Simulation summary

pristine Rh(111), surface Rh atom (bonded to 9 Rh, and to N of the adsorbate; 0.2 Å above the adsorbate-free surface's top heavy atom) beside reacted N2O (split into N2 (on Rh) and O (on Rh)), areal coverage of 1.01 per square nanometer; r²SCAN on r²SCAN+rVV10 geometries (remark: other products may be lower); ground-state q_Bader(Rh): 0.15 e; Bader charge of Rh with the core hole (hole charge included): 0.02 e